DFT results

With HSE06, we obtain for the S-Cu pair (S_O–Cu_i) in monoclinic hafnium(IV) oxide (charge 0, spin 1/2, on the O site with 3 Hf at a mean 2.08 Å, about C1 symmetry, nucleus: O with 1 Cu at 1.98 Å and 3 Hf at 2.10 to 2.18 Å, 1.98 Å from the atom with the most spin) (remark: this charge is never the stable one) a smallest-magnitude principal value of the ¹⁷O hyperfine tensor of -17.1 MHz, an intermediate-magnitude principal value of the ¹⁷O hyperfine tensor of -17.4 MHz, a ¹⁷O principal hyperfine coupling constant (largest in magnitude) of -45.2 MHz and a core contribution to the ¹⁷O Fermi contact term of 7.36 MHz.
With HSE06, we obtain for the N-N pair (N_O–N_O) in theta-aluminum(III) oxide (C2/m) (charge -1, spin 1/2, on the O site with 3 Al at a mean 1.79 Å and the O site with 3 Al at a mean 1.79 Å, about C2h symmetry, nucleus: O with 4 Al at 1.80 to 2.05 Å, 2.79 Å from the atom with the most spin, mean of 4 alike) (remark: this charge is never the stable one) a smallest-magnitude principal value of the ¹⁷O hyperfine tensor of 3.68 MHz, an intermediate-magnitude principal value of the ¹⁷O hyperfine tensor of 4.07 MHz, a ¹⁷O principal hyperfine coupling constant (largest in magnitude) of 4.16 MHz and a core contribution to the ¹⁷O Fermi contact term of -0.18 MHz.